DFT results

At the r²SCAN+D3(BJ) level, monoclinic CCl3F3Sn [C2/m, #12] shows a mean distance from the Sn site to its 4 nearest neighbours of 2.283 Å. At the r²SCAN level, monoclinic Sr2MgSn3 [Cm, #8] shows a mean distance from the Sn site to its 4 nearest neighbours of 3.071 Å. According to HSE, monoclinic ZnInSnN3 [Cc, #9] has a mean distance from the Sn site to its 4 nearest neighbours of 2.062 Å. At the r²SCAN level, Cu2HgSnSeTe3 [Cm] shows a mean distance from the Sn site to its 4 nearest neighbours of 2.754 Å. According to HSE, monoclinic Li4Sn2S5O [Cm, #8] has a mean distance from the Sn site to its 4 nearest neighbours of 2.314 Å. According to r²SCAN, monoclinic MgSnN2 [Cm, #8] has a mean distance from the Sn site to its 4 nearest neighbours of 2.083 Å. According to r²SCAN+rVV10, monoclinic PdPtSn2S6 [Cm, #8] has a mean distance from the Sn site to its 4 nearest neighbours of 2.412 Å.